crystal; space group; case; functional; remark; WF [eV]
Nb-Mo-Al compound Nb6Mo5Al; No. 71; (001)-oriented surface, film thickness 20.3 Å; r2SCAN; -; 4.77
BaCuSn; C2/m; (010) surface, 8.7 Å film; r2SCAN; -; 3.26
Y5PtS4 (yttrium platinum sulfide); No. 139; (100)-oriented surface, film thickness 5.9 Å; HSE06; -; 2.84
Pt-In compound Pt4In; -; (100) film, thickness ≈ 9 Å, indexed as {310} in the underlying cubic cell, Ni substituted for the outermost Pt; TM; doubtful; 4.64
Y-Pt-Cu compound YPt2Cu; No. 139; (100)-oriented surface, film thickness 6.1 Å; r2SCAN; -; 3.78
Mg-Sc-Ir compound MgSc3Ir2; No. 123; (110)-oriented surface, film thickness 8.8 Å; HSEsol+SOC; -; 3.83
Nb-Ru compound Nb7Ru; No. 139; (100)-oriented surface, film thickness 11.4 Å; GAM; -; 4.27
Pt-Ag compound Pt3Ag7; -; (110) film, thickness ≈ 9 Å, indexed as {111} in the underlying cubic cell, Au substituted for the outermost Ag; LDA; -; 5.59
Mg-In-Bi compound Mg2InBi; No. 59; (100)-oriented surface, film thickness 13.3 Å; vdW-DF3-opt1; doubtful: the cells may differ in a second way, such as a distortion that only some of them made, so their differences needn't come from the stated change; 3.99
WAl; -; (001) film, about 12 Å thick ({100} on the underlying cubic axes), with Si for the outermost Al; HSE06; -; 4.36
SrScP (strontium scandium phosphide); No. 129; (100)-oriented surface, film thickness 4.2 Å; MS1; -; 3.09
SrPt2ZnGe (strontium platinum zinc germanide); No. 119; (100)-oriented surface, film thickness 6.5 Å; HSE06; -; 3.85
BaAgGaGe2 (barium silver gallium germanide); No. 119; (100)-oriented surface, film thickness 4.6 Å; TM; -; 3.29
ordered Sr0.5Ca2.5Zn2; No. 123; (110)-oriented surface, film thickness 10.4 Å; r2SCAN; -; 2.93
Sr-Mg-Ga compound SrMg4Ga2; No. 65; (100)-oriented surface, film thickness 4.5 Å; HSE06; doubtful; 3.02
Zr2TiGa2; P4/mbm; (101) surface, 5.0 Å film; PBEsol; -; 3.93
MnAsSe4; -; sheet; PBEsol; -; 5.32
Ni-Al compound Ni4Al; -; (001) film, thickness ≈ 7 Å, In substituted for the outermost Al; r2SCAN; doubtful: the cells may be in different spin or electronic states, so their differences needn't come from the stated change; 4.67
Mg-Rh-Ni compound MgRh2Ni; No. 119; (100)-oriented surface, film thickness 5.6 Å; r2SCAN+rVV10; -; 4.52
Mo-Pd compound MoPd2; No. 63; (100)-oriented surface, film thickness 8.2 Å; r2SCAN; -; 4.98
LaPtGe3 (lanthanum platinum germanide); No. 10; (100)-oriented surface, film thickness 17.0 Å; rev-vdW-DF2; -; 3.94
ScCuGe; P-62m; (10-10) surface, 5.6 Å film; PBEsol; -; 3.36
Y2IrSi2 (yttrium iridium silicide); -; (100) film, thickness: approx. 13 Å, indexing: ordered cell, substitution: Lu for outermost Y; PBEsol; -; 3.65
Pt-Pd compound PtPd; No. 187; (11-20)-oriented surface, film thickness 9.5 Å; HLE17; -; 5.86